Formula	Case	Theory	Remark	Reaction energy of filling the O vacancy (negative if favourable) (from ½N2, charge 0 when empty and -1 when filled, Fermi level at the conduction band minimum) [eV]	Reaction energy of filling the O vacancy (negative if favourable) (from ½N2, charge +2 when empty and -1 when filled, Fermi level at the conduction band minimum) [eV]
N on O's site in amorphous InGaZnO4 (cooled at 3 K/ps)	mean over sites	DFT-HSE06	a learned potential made the glass; not checked against measurements, and a related check on crystals missed	0.10	-0.20